Simulation summary

- amorphous InGaZnO4 (cooled at 270 K/ps), Ga atom (neighbours O at 1.80, 1.88 and 1.89 Å; H at 1.61 Å; nearest metal Zn at 2.88 Å; 1.61 Å from the defect) at an O vacancy holding one H (charge +1; as H on metal; the missing O was bonded to 1 In and 2 Ga; nearest metals Ga at 1.8 Å, Ga at 2.0 Å, In at 2.5 Å, In at 3.2 Å and Zn at 3.2 Å): LAK ΔSCF on r²SCAN geometries (remark: not checked against measurements; a learned potential made the glass; includes a lasting rearrangement of the glass; without the cell's charged background, about 0.2 eV higher per unit of positive charge) Ga 2p core-level shift (CLS) from the mean Ga binding energy in the pristine film 0.70 eV
- amorphous SiO2 with 4.1 OH/nm², reaction O-H* + AlMe2(OiPr) → O-AlMe(OiPr)* + CH4 (AlMe2(OiPr) = isopropoxodimethylaluminium) at a full inhibitor layer of acetic acid (bound by AcOH + OH* → C2H3O2* + H2O; 3.4 per nm²), supercell area of 1.45 nm²: optB88-vdW//r²SCAN+rVV10 (remark: not checked against measurements; one patch of a glass that a learned potential made; the slab has a lower form) energy of the adsorbed products relative to the separated reactants -2.67 eV